| Compound | Space group | System | Theory | Remark | Result |
|---|---|---|---|---|---|
| Ag2RuBr6 | Fm-3m | - | PBEsol+DMFT | not the ground state | largest paramagnetic-state d-shell local moment at long times 1.578 μ_B; maximum short-time (τ = 0) d-shell moment 2.043 μ_B |
| Nb5Fe | P4/mmm | -0.8% biaxial strain in the (001) plane | PBEsol+DMFT | - | largest paramagnetic-state d-shell local moment at long times 0.602 μ_B; maximum short-time (τ = 0) d-shell moment 1.923 μ_B; quasiparticle mass renormalisation 1.359 |
| CsCl-type NiAl | - | under +4.5% shear between [001] and [110] | PBEsol+DMFT | - | largest paramagnetic-state d-shell local moment at long times 0.048 μ_B; maximum short-time (τ = 0) d-shell moment 0.929 μ_B; quasiparticle mass renormalisation 1.158 |
| tetragonal PdNi2Ga | P4/mmm, No. 123 | -1.6% (110) biaxial strain | PBEsol+DMFT | - | largest paramagnetic-state d-shell local moment at long times 0.243 μ_B; maximum short-time (τ = 0) d-shell moment 1.015 μ_B; quasiparticle mass renormalisation 1.902 |
| NbMoSeTe3 | P3m1 | -1.5% biaxial strain in the (0001) plane | PBEsol+DMFT | - | largest paramagnetic-state d-shell local moment at long times 0.282 μ_B; maximum short-time (τ = 0) d-shell moment 1.780 μ_B; quasiparticle mass renormalisation 1.166 |
| ZrRuNiGa | F-43m | - | PBEsol+DMFT | - | largest paramagnetic-state d-shell local moment at long times 0.113 μ_B; maximum short-time (τ = 0) d-shell moment 1.456 μ_B; quasiparticle mass renormalisation 1.230 |
| cubic TaMo2 | Fd-3m, No. 227 | - | PBEsol+DMFT | - | largest paramagnetic-state d-shell local moment at long times 0.075 μ_B; maximum short-time (τ = 0) d-shell moment 1.751 μ_B; quasiparticle mass renormalisation 1.068 |
| RuAl2 | I4/mmm | - | PBEsol+DMFT | - | largest paramagnetic-state d-shell local moment at long times 0.073 μ_B; maximum short-time (τ = 0) d-shell moment 1.383 μ_B; quasiparticle mass renormalisation 1.093 |